DFT results

compound & method & remark & thermochemical threshold energy at 0 K [eV] \\
\hline
dissociative ionization of gaseous SnClBr$_{2}$ into SnBr$_{2}$ + Cl⁺ + 2 e⁻ by electron impact & PBE0-D3(BJ)//ωB97X-D3(BJ) & not checked against measurements & 14.98 \\